Simulation summary

Task: estimate the DD-r2SCAN result for the Mg_Al–H_i center in alpha-Al2O3 (spin state with total moment 0 μB for defect charge 0 and 1 μB for defect charge -1, metastable form of the defect at charge 0) (remark: one charge is never the lowest (negative U); one vibration describes it poorly; such values missed their lab check).
Answer: Huang–Rhys factor S for relaxation in charge state 0 from the geometry of charge state -1 29, effective phonon energy at charge 0, 0/-1 configuration coordinate 167 meV and effective phonon energy at charge -1, 0/-1 configuration coordinate 72 meV